First-principles data

Q: What does r²SCAN+rVV10 with HSE06 band edges give for a V_Mg center in BaCaMgAsP [Cmc2_1, no. 36] (at the defect's most favorable μ limit) (remark: further charges may be stable)?
A: The E_form (E_F at midgap) is 1.36 eV.